Calculated properties

With r²SCAN, we obtain for double perovskite tricalcium tungstate a total magnetic moment per atom of 0.00 Bohr magnetons per atom.
Calculations on V3O4 (Cmmm) with r²SCAN+U (remark: the magnetic order is undecided) yield a total magnetic moment per atom of 0.00 Bohr magnetons per atom.
Calculations on Ca2Ni2B (C2/c, No. 15) with r²SCAN yield a total magnetic moment per atom of 0.00 Bohr magnetons per atom.
Calculations on OsOBr (P2/c) with r²SCAN+rVV10 yield a V/N of 17.9 Å³ per atom.
Calculations on Tl2AgSbTe4 (I-42m, No. 121) with r²SCAN+rVV10 yield a V/N of 31.9 Å³ per atom.
With r²SCAN+rVV10, we obtain for Cs8Co2Se6I3 (P1, No. 1) (remark: the magnetic order is undecided) a maximum atomic magnetic moment μ_max of 2.31 Bohr magnetons, a saturation magnetisation μ_0M_s of 0.00 T and a min(E_non-FM) − EFM of -17 meV per magnetic atom.
With r²SCAN+rVV10, we obtain for M-niobia a total magnetic moment per atom of 0.00 Bohr magnetons per atom.
With r²SCAN, we obtain for BaP2N4 (P6322, No. 182) a total magnetic moment per atom of 0.00 Bohr magnetons per atom.
With GGA-PBE, we obtain for NaMnTiI7 (Cmc21, No. 36) a maximum atomic magnetic moment μ_max of 4.19 Bohr magnetons, a saturation magnetisation μ_0M_s of 0.00 T and a min(E_non-FM) − EFM of -1 meV per magnetic atom.
With r²SCAN+U, we obtain for Mg3NiO4 (Pm-3m, No. 221) a calculated smallest direct gap of 4.30 eV.
Calculations on magnesium carbodiimide (MgCN2) (R-3m, No. 166) with TASK yield a calculated min. direct gap minus Eg (TASK mGGA) of 1.12 eV.
With vdW-DF-cx, we obtain for La2PoI2 (P-3m1, No. 164) a theoretical density of 6.33 g/cm3 and a DOS(EF) of 0.66 per eV per atom.